Computed values

formula, space group, functional, ΔHf [eV/atom]
ZnTiI6, R-3, DFT (LDA), -1.03
Ga3AlIn2N6, P31m, PET-OMat-S+D3(BJ) (machine-learned potential), -0.55